adsorbate-free Ta(110), surface Ta atom (bonded to 10 Ta, and to F and Cl of the adsorbate; level with the adsorbate-free surface's top heavy atom; one of 2 alike) beside reacted ClF3 (split into Cl (on Ta) and 3 × F (on Ta)), surface coverage 0.81 nm⁻² | PBEsol ΔSCF on r2SCAN+rVV10 geometries (remark: its lab check passed, but had no case like this; other products may be lower) | BE(Ta 4f7/2) relative to the Fermi edge with single-line experimental calibration: 22.24 eV | binding energy offset of the tantalum 4f7/2 photoemission peak from the substrate's own peak: 0.67 eV